First-principles data

## α-aluminum oxide, pair made of a hafnium dopant on an aluminum site and a lanthanum dopant on an aluminum site, charge 0, spin 1/2, about C3 symmetry, nucleus: O with 4 Al at 1.85 to 1.99 Å, 3.49 Å from the atom with the most spin, mean of 3 alike
PBEsol on HSE06 geometries results
isotropic ¹⁷O hyperfine coupling a: -2.57 MHz
axial ¹⁷O hyperfine coupling b (A∥ = a + 2b): -0.32 MHz
quadrupole coupling eQVzz/h of ¹⁷O: 2.12 MHz
net spin on the atom (in its Voronoi cell): 0.006 electrons